DFT results

According to r²SCAN, Al on W's site in a stack of orthorhombic Hf0.5Zr0.5O2 between W(001) electrodes (at interface 1 in the electrode's terminating plane, bound to 2 Hf + 8 W, defect density 7.5×10¹³ per cm²) (remark: one site in one model; not checked against measurements) has a formation energy at the electrode's Fermi level (against fcc Al and bcc W) of -1.03 eV.